Simulation summary

Crystal & Space group & Case & Functional & Result \\
\hline
LiCuAl$_{2}$Se$_{4}$ & #82 & - & optB88-vdW & wavenumber of the lowest-lying optical phonon at the Brillouin zone centre (negative if imaginary) 68.47 cm-1 \\
Pb$_{2}$AlNbO$_{6}$ & #225 & +3.6% shear strain between [001] and [110] & r2SCAN & wavenumber of the lowest-lying optical phonon at the Brillouin zone centre (negative if imaginary) -41.29 cm-1; relative permittivity ε$_{r}$ (electronic contribution, averaged over directions) 6.147; long-wavelength index of refraction (isotropic average) 2.479 \\